DFT results

According to DFT-PBEsol, Li6ZnGa2 in No. 12 has a density of states within about 0.4 eV of the Fermi energy of 0.368 states/eV per atom. At the PW91 level, Hf2Ta3C5 in C2/m shows a density of states within about 0.4 eV of the Fermi energy of 0.257 states/eV per atom. According to DFT-r2SCAN, Nb-site Ta (next to 6 S) in NbSSe in No. 187 (sublattice concentration 1/8) (remark: doubtful) has a density of states within about 0.4 eV of the Fermi energy of 0.649 states/eV per atom. According to DFT-r2SCAN, a neutral H interstitial in Co in Fm-3m (27-atom cell) has a density of states within about 0.4 eV of the Fermi energy of 0.716 states/eV per atom, a spin polarization near the Fermi level of -65.50 %, a total spin magnetic moment of the cell of 49.19 μ_B and a maximum site-projected spin moment of 1.958 μ_B. At the DFT-PBEsol level, Co substituting for Si (site 6 of 9) in SnGeCSi9 in Cm (5.56% Co) shows a density of states within about 0.4 eV of the Fermi energy of 0.231 states/eV per atom. At the DFT-r2SCAN level, TiSi in Cmmm shows a density of states within about 0.4 eV of the Fermi energy of 0.550 states/eV per atom. According to DFT-PBE, C-site N in titanium carbide (TiC) in No. 194 (sublattice concentration 1/16) has a density of states within about 0.4 eV of the Fermi energy of 0.176 states/eV per atom. At the DFT (LDA) level, Cu-site Ag in cupric oxide (CuO) in No. 131 (12.5% Ag doping) (remark: doubtful: the average over energy may be far from the value at the Fermi level itself, and can even change the other way) shows a density of states within about 0.4 eV of the Fermi energy of 0.559 states/eV per atom. According to GFN1-xTB (tight binding), NbMoSe4 in P-3m1 has a density of states within about 0.4 eV of the Fermi energy of 0.532 states/eV per atom. At the DFT-PBEsol level, C-site B (site 2 of 2) in Si3CGe2 in No. 8 (8.33% B doping) shows a density of states within about 0.4 eV of the Fermi energy of 0.130 states/eV per atom. According to revTPSS, AuAgZn2 in Fm-3m has a density of states within about 0.4 eV of the Fermi energy of 0.251 states/eV per atom. According to DFT-PBEsol, Ni-site Fe in hexagonal nickel selenide (sublattice concentration 1/16) has a density of states within about 0.4 eV of the Fermi energy of 0.727 states/eV per atom, a spin polarization near the Fermi level of -6.28 %, a total spin magnetic moment of the cell of 1.634 μ_B and a maximum site-projected spin moment of 1.441 μ_B. According to DFT-PBE, a neutral Ti vacancy (next to 6 S) in TiSSe in P-3m1 (24-atom cell) has a density of states within about 0.4 eV of the Fermi energy of 0.458 states/eV per atom. At the DFT-PBEsol level, P-site As (next to 3 Ta and 3 W) in TaWMoP3 in No. 156 (sublattice concentration 1/12) shows a density of states within about 0.4 eV of the Fermi energy of 0.416 states/eV per atom. At the DFT-r2SCAN level, BaGaSn4 in No. 156 (remark: doubtful) shows a density of states within about 0.4 eV of the Fermi energy of 0.431 states/eV per atom and an E_mix (ref. BaSn5 and BaGa5, both P6/mmm) of 27.29 meV/atom. At the DFT-r2SCAN level, Pd-site Cd (11-fold site) in Pt3Pd3GeSi2 in No. 38 (16.7% Cd doping) shows a density of states within about 0.4 eV of the Fermi energy of 0.193 states/eV per atom. At the DFT (LDA) level, TaMoS4 in No. 187 shows a density of states within about 0.4 eV of the Fermi energy of 0.335 states/eV per atom. According to DFT (LDA), Hf3Zr5C2N6 in No. 6 has a density of states within about 0.4 eV of the Fermi energy of 0.278 states/eV per atom. According to DFT (LDA), Ni-site Al (site 2 of 3) in CoNi3Si4 in No. 6 (ε_biaxial = +2%, strain plane (100) in the ordered-cell basis, Al doping level 8.33%) has a density of states within about 0.4 eV of the Fermi energy of 0.326 states/eV per atom. At the DFT-PBE level, HfAlN in Pmn21 shows a density of states within about 0.4 eV of the Fermi energy of 0.259 states/eV per atom. At the DFT (LDA) level, NbNBr in No. 156 shows a density of states within about 0.4 eV of the Fermi energy of 0.456 states/eV per atom. At the DFT-r2SCAN level, Hf4CN2 in No. 119 shows a density of states within about 0.4 eV of the Fermi energy of 0.471 states/eV per atom. At the DFT-PBEsol level, a neutral Fe vacancy in Fe3Sn in P63/mmc (24-atom cell) shows a density of states within about 0.4 eV of the Fermi energy of 0.795 states/eV per atom, a spin polarization near the Fermi level of -26.67 %, a total spin magnetic moment of the cell of 37.38 μ_B and a maximum site-projected spin moment of 2.287 μ_B. At the DFT-r2SCAN level, Ti-site Hf (site 3 of 5) in Ti5RuAl10 in No. 99 (20% Hf doping) shows a density of states within about 0.4 eV of the Fermi energy of 0.469 states/eV per atom.